1. LiInPI in R3m, at 1 GPa: GGA-PBEsol (remark: doubtful) directional harmonic mean hole mass ⟨1/m_h*⟩⁻¹ 0.380 m_e
2. LiAg7 in Fm-3m, #225, shear strain of +1.5% between the [001] and [110] directions: PBE+rVV10L total energy per atom referenced to zero strain 0.562 meV atom⁻¹, σ_shear 0.741 GPa
3. Na2PdC2 in P-3m1, #164: GGA-PBE volume 18.5 A^3/atom
4. WSiC2 in Pm, #6: SevenNet-l3i5 (machine-learned potential) lowest zone-centre optic mode frequency (negative when imaginary) 44.13 1/cm